Simulation summary

Task: estimate the HSE06 hybrid DFT result for a (100)-oriented surface of tetragonal BeCN₂ (I-4m2, No. 119) (film 8.9 angstroms in thickness).
Answer: mean distance to the nearest neighbour 1.328 Å, distance between the film's outermost nuclei 7.866 Å and shortest distance between two atoms 1.172 Å

Q: What does r2SCAN meta-GGA give for a (11-20)-oriented surface of rhombohedral SnGeSeTe (R3m, No. 160) (film 6.3 angstroms in thickness)?
A: The mean distance to the nearest neighbour is 2.641 Å, the distance between the film's outermost nuclei is 4.211 Å and the shortest distance between two atoms is 2.531 Å.